DFT results

At the DD-r²SCANH with spin-orbit coupling level, NaLiHfO3 (C2/c) shows a calculated bandgap of 7.59 eV.
At the r²SCAN+rVV10 level, monoclinic Sr7Au5 (C2/m) shows a resistivity–MFP product of 35.9 10⁻¹⁶ Ω m², a best-axis ρλ product of 32.4 10⁻¹⁶ Ω m², a ρ × λ (worst-case axis) of 39.7 10⁻¹⁶ Ω m² and a current spin polarization (I_maj − I_min)/(I_maj + I_min) of 0.00 %.
At the HSE06+D3 level, orthorhombic Cs2Se (Pnma) shows a calculated direct band gap of 3.05 eV, a density of 4.64 g cm⁻³ and an energy relative to competing phases of -173 meV/atom. In experiments on Cs2Se (phase not stated), the density is 4.39 g/cm³ (pycnometric).
At the r²SCAN+rVV10 level, tetragonal Ba4BiAsO (I4mm) shows a modulus of rigidity (G) of 20 GPa and a Young's modulus of 51 GPa.
At the DFT (r2SCAN) level, orthorhombic BaZn2O3 (Immm) shows a volume per atom of 13.3 Å3/atom.
According to DFT (r2SCAN), triclinic Li5Ti8O16 (P1) has a volume per atom of 9.6 Å3/atom.
At the r²SCAN, with independent particles level, orthorhombic PrRh2H7 (Cmmm) shows an Im(ñ) of the film at 365 nm of 1.53 and a thin-film refractive index (n) at λ = 365 nm of 2.29.
At the DFT (r2SCAN) level, rhombohedral Tl2SrSe2 (R-3m) shows a density of 6.67 g cm⁻³, an energy relative to competing phases of 2 meV/atom and a cohesive energy Ec of 3.42 eV/atom.
At the DFT (r2SCAN) level, K2ZnTe2 (Ibam) (temperature: 600, carriers: electrons, doping: 19) shows a longitudinal elastic constant cl (input to AMSET) of 31 GPa.
According to r²SCANh, orthorhombic CaAl2S4 (Fddd) (remark: without LO-TO splitting) has a maximum zone-center phonon frequency (no LO-TO splitting) of 535 cm-1.
At the DFT (r2SCAN) level, tetragonal Ag2MgGeTe4 (I-4) shows a B0 of 42 GPa.
At the r²SCAN+rVV10 level, a (110) slab of monoclinic ordered SnTe0.5S0.5 (P2_1/m) shows a surface energy per unit area of 0.40 J/m2.
At the DFT (r2SCAN) level, Sc2CS (R-3m) shows a modulus of rigidity (G) of 98 GPa and a Young's modulus of 236 GPa.
According to DFT (r2SCAN), monoclinic Mn3O5(OH) (Cm) has a modulus of rigidity (G) of 70 GPa and a Young's modulus of 183 GPa.
At the DFT (r2SCAN) level, Ta2Se3 (P21/m) shows an RMS Fermi velocity vF,rms of 2.92 10⁵ m/s, an a-axis plasma frequency of 1.61 eV, a b-axis plasma frequency of 2.77 eV and a plasma frequency ωp along c of 1.41 eV.
At the phonons alone in r²SCAN, at 300 K level, monoclinic Sr2PdCu (P2_1/m) shows a mean free path of conduction electrons at 300 K with the r2SCAN meta-GGA of 16.9 nm.
According to perturbation theory (r²SCAN), orthorhombic Ba3CeS7 (Imm2) has an ε∞ used in AMSET of 6.0.
According to DD-RSH-CAM with spin-orbit coupling, IrN2 (P21/c) has a calculated minimum direct energy gap less the fundamental gap with the dielectric-dependent range-separated hybrid DD-RSH-CAM of 0.65 eV.
According to Meep, on r²SCAN, Cr2TiSe4 (C2/m) has a WGP extinction ratio at 365 nm of 21.4 dB and a wire-grid polarizer transmittance at 365 nm of 68 %.
At the r²SCAN+rVV10 level, RbLiBeTe2 (I-4m2) shows a ΔEf of -0.91 eV/atom.
According to AMSET (r²SCAN's bands fitted to HSE06's, without spin-orbit coupling), tetragonal ZnBeO2 (I-42d) (temperature: 300, bands: hse06, carriers: electrons, doping: 19) has an electron mobility at 300 K (AMSET) of 171 cm²/Vs, an AMSET electron mobility along the second-best axis at 300 K of 171 cm²/Vs, a polar optical phonon (POP) fraction of intrinsic electron scattering at 300 K of 87 %, a Fröhlich scattering rate for electrons in the pristine material at 300 K of 22.4 per ps, a μe (n = 10¹⁹ cm⁻³, 300 K, AMSET) of 96 cm²/Vs and an electron conductivity σn at 300 K (10¹⁹ electrons/cm³, AMSET) of 153 S/cm.
At the DFT (r2SCAN) level, orthorhombic SmInS3 (Pmc2_1) shows a B0 of 74 GPa.
According to hybrid DFT (HSE06), triclinic Ca3Ga3N5 (P-1) has a calculated bandgap of 2.91 eV.
At the full matrix elements in PBEsol, on HSE06's bands level, monoclinic ordered Sc0.25Al0.75N (Cm) shows an electron mobility μe (full matrix elements) of 600 cm²/Vs.